{"compound": "SiO2", "space_group": "C2/c", "system": "under uniaxial strain of +1.6% in the [001] direction", "method": "non-SCC DFTB (tight binding)", "strain energy per atom [meV atom⁻¹]": 0.419, "tension-positive uniaxial stress [GPa]": 0.609}
{"compound": "Eu2STe", "space_group": "P4/mmm", "method": "PBE", "mean Fermi velocity ⟨v_F⟩ [10⁵ m/s]": 1.291, "largest on-site spin moment [μ_B]": 6.603}
{"compound": "BaAl2Si2", "space_group": "Pnma", "system": "-2.25% biaxial strain in the (001) plane", "method": "PBE", "longest Si bond length in the first coordination shell [Å]": 2.565}
{"compound": "In2GaAlSb4", "space_group": "Cm", "system": "+4.5% biaxial strain in the (001) plane", "method": "PBE", "lattice parameter a [Å]": 15.73, "cell length b [Å]": 4.746, "unit-cell parameter c [Å]": 7.666, "mass density [g cm⁻³]": 4.830, "avg. NN distance r_NN [Å]": 2.781, "shortest bond length from Al to its first coordination sphere [Å]": 2.714}
{"compound": "ZnSn3O4", "space_group": "I4mm", "method": "r²SCAN+D3(BJ)", "lowest zone-centre optic mode frequency (negative when imaginary) [1/cm]": 90.52}
{"compound": "ZrTi", "space_group": "P-3m1", "method": "PET-OMAD-S (machine-learned potential)", "E_form [eV/atom]": 0.1}
{"compound": "MgZnO2", "space_group": "Pmmn", "system": "+2% biaxial strain in the (010) plane, other dimensions held", "method": "HSE06@PBE", "computed bandgap [eV]": 3.9, "expt.": "Mg0.5Zn0.5O (alloy): band gap 4.5 eV (film)"}
{"compound": "Hf3ZrN4", "space_group": "C2/m", "system": "-1% biaxial strain in the (010) plane", "method": "MACE-MPA-0 (machine-learned potential)", "volume per atom [A^3/atom]": 12}
{"compound": "Cd3Br4Cl2", "space_group": "P-1", "system": "ε_biax = -2.4% in the (100) plane", "method": "r²SCAN+D3(BJ)", "volume per atom [A^3/atom]": 27}
{"compound": "MnI2", "system": "atomically thin sheet", "method": "PBE+D2", "remark": "not the ground state", "largest on-site spin moment [μ_B]": 4.152}
{"compound": "pyrite-type RuO2", "method": "LDA", "bulk elastic modulus [GPa]": 343, "expt.": "bulk modulus 399 GPa (cubic Pa-3)"}
{"compound": "Ba2TiTaO6", "space_group": "P4/mmm", "system": "ε_biax = -1% in the (110) plane", "method": "MACE-MPA-0 (machine-learned potential)", "volume per atom [A^3/atom]": 14}
{"compound": "Ru3Ga4", "space_group": "C2/m", "method": "revPBE", "average DOS within approximately ±0.2 eV of the Fermi level [states/eV per atom]": 0.748}
{"compound": "VAlB4", "space_group": "Pmmm", "system": "on the lattice of TaAlB4", "method": "PBE", "avg. NN distance r_NN [Å]": 1.972, "average nearest-neighbor distance at the 12-coordinate V site [Å]": 2.414}
{"compound": "Sn2SeTe", "space_group": "P4mm", "method": "LDA", "E_form [eV/atom]": 0.1}
{"compound": "Pb2TiSnO6", "space_group": "P4mm", "method": "B3LYP", "computed minimum direct band gap [eV]": 3.672}